{"compound": "K2Pd(IO3)6", "space_group": "R-3", "method": "DFT (r2SCAN)", "mean net atomic charge of K from Bader analysis [e]": 0.90, "mean net atomic charge of Pd from Bader analysis [e]": 1.58, "mean net atomic charge of I from Bader analysis [e]": 2.68, "mean net atomic charge of O from Bader analysis [e]": -1.08}